Simulation summary

Task: estimate the PET-MAD-S 1.6 (machine-learned potential) result for hafnium titanium molybdenum nitride (Hf₃Ti₂MoN₆) (space group P6̄2m, hexagonal).
Answer: transverse sound velocity v_t of the polycrystalline aggregate 4.258 km s⁻¹ and Debye temperature Θ_D from the average sound velocity 638.6 K

In the lab, Fe2As (P4/nmm) shows a = 3.634, c = 5.985 Å (Cu2Sb type).
Q: What does PBE give for tetragonal diiron arsenide?
A: The lattice constant a is 3.671 Å and the c-axis length is 5.785 Å.

Task: estimate the LDA result for the (0001) surface of ilmenite-type LiNbO3 (space group R-3) (9.2 Å film).
Answer: surface energy γ 0.4 J m-2

Q: What does rev-vdW-DF2 give for a sheet of BN (space group Fmm2) (3 layers)?
A: The hole eff. mass (directional harmonic avg.) is 0.698 m₀.